Calculated properties

When monoclinic FrInS2 (C2/c, monoclinic) is calculated with PET-MAD-S 1.6+D3(BJ) (machine-learned potential), the atomic volume is 35.1 Å³ per atom.
When hexagonal Sc3PtGa5 (P-62m, hexagonal) is calculated with DFT-PBEsol, the atomic volume is 17.1 Å³ per atom.